{"formula": "RuFe2Ni", "sg": "#123", "xc": "PBE", "second-order elastic constant C13 [GPa]": 128.8, "second-order elastic constant C33 [GPa]": 127.2, "second-order elastic constant C44 [GPa]": 94.48, "max. atomic spin moment ms [μ_B]": 2.708}
{"formula": "Ga3ScAl2N6", "sg": "P31m", "xc": "PBE", "second-order elastic constant C13 [GPa]": 97.56, "second-order elastic constant C33 [GPa]": 289.6, "second-order elastic constant C44 [GPa]": 84.77, "Poisson's ratio (Voigt–Reuss–Hill average)": 0.276}